DFT results

[non-SCC DFTB (tight binding)] SiO2 (Cc), (010) surface, 4.4 Å film: surface energy = 0.7 J/m^2; vs lab value: SiO2 (amorphous): mean surface energy = 0.26 J/m² (siloxane (Si-O-Si) surface)
[DFT-PBE] Hf1 O6 Ta2 (11-20) (P-3m1), 5.4 Å slab (remark: doubtful: it includes the strain energy of another functional's geometry): surface energy = 1.3 J/m^2
[MACE-MPA-0 (machine-learned potential)] C3 Mo2 W1 (11-20) (P-6m2), 7.2 Å slab: surface energy = 3.5 J/m^2
[rev-vdW-DF2] 2H-indium(III) arsenide (11-20), 8.7 Å slab (remark: doubtful: it includes the strain energy of another functional's geometry): surface energy = 0.5 J/m^2; vs lab value: InAs (F-43m): surface energy = 0.43 J/m² (single crystal, (110) face, indentation)
[DFT-PBEsol] Hf1 Mo1 P2 (0 1 0) (Imm2), 6.8 Å slab (remark: doubtful: it includes the strain energy of another functional's geometry): surface energy = 2.3 J/m^2
[PET-MAD-S 1.6+D3(BJ) (machine-learned potential)] indium(III) phosphide (1 1 0), 12.4 Å slab: surface energy = 0.9 J/m^2; vs lab value: surface energy = 0.86 J/m² ((110) face, fracture surface energy)
[PET-OMat-S (machine-learned potential)] HfNb3Ti2C6 (C2/m), (100) surface, 13.3 Å film: surface energy = 1.5 J/m^2
[DFT (LDA)] MnFeGaAs (P21), (001) surface, 14.0 Å film (remark: doubtful: it includes the strain energy of another functional's geometry): surface energy = 1.9 J/m^2
[rSCAN] Al2 As1 Ga1 P2 (0 1 0) (Imm2), 17.6 Å slab (remark: doubtful: it includes the strain energy of another functional's geometry): surface energy = 1.1 J/m^2
[SevenNet-0 (machine-learned potential)] O1 P2 Si2 (0 1 0) (Cmc21), 12.7 Å slab: surface energy = 0.5 J/m^2
[MACE-MPA-0 (machine-learned potential)] Ag1 S2 Sc1 (11-20) (R3m), 3.8 Å slab: surface energy = 0.3 J/m^2
[PW91] Fe2 Mn1 (0001) (P-3m1), 6.0 Å slab (remark: not the ground state; doubtful: it includes the strain energy of another functional's geometry): surface energy = 2.4 J/m^2
[PW91] ordered PtGe0.5Si0.5 (1 0 0) (Pmn21), 7.3 Å slab (remark: doubtful: it includes the strain energy of another functional's geometry): surface energy = 1.2 J/m^2
[DFT (LDA)] YCoO3 (R-3c), (11-20) surface, 5.3 Å film: surface energy = 1.5 J/m^2
[DFT-r2SCAN] ordered Sb2Se0.5Te2.5 (0 1 0) (C2/m), 8.5 Å slab (remark: doubtful: it includes the strain energy of another functional's geometry): surface energy = 0.2 J/m^2
[DFT-PBEsol] cubic aluminium phosphide (1 1 0), 9.7 Å slab: surface energy = 1.0 J/m^2
[DFT-PBEsol] PtNiGeSi (P4mm), (110) surface, 4.7 Å film: surface energy = 0.8 J/m^2
[SevenNet-l3i5 (machine-learned potential)] C3 Hf2 Ta1 (10-10) (P-3m1), 8.3 Å slab: surface energy = 3.4 J/m^2
[EAM (force field)] hcp nickel (11-20), 7.5 Å slab: surface energy = 2.0 J/m^2; vs lab value: Ni (Fm-3m): mean surface energy = 2.28 J/m²
[MACE-MPA-0 (machine-learned potential)] delta′-niobium mononitride (10-10), 10.3 Å slab: surface energy = 1.7 J/m^2
[DFT-PBEsol] Ni1 Pt1 Si2 (0 1 0) (Pmc21), 17.3 Å slab: surface energy = 2.3 J/m^2
[PET-MAD-S 1.6 (machine-learned potential)] C3 Nb1 Ta1 W1 (0 1 0) (Imm2), 6.7 Å slab: surface energy = 1.3 J/m^2
[DFT-PBE] Au2 K1 Li1 S2 (0 1 0) (Amm2), 8.8 Å slab (remark: doubtful: the cells may differ in a second way, such as a distortion that only some of them made, so their differences needn't come from the stated change): surface energy = 0.0 J/m^2
[PET-MAD-S 1.6 (machine-learned potential)] PtGa (P213), (001) surface, 5.0 Å film: surface energy = 1.2 J/m^2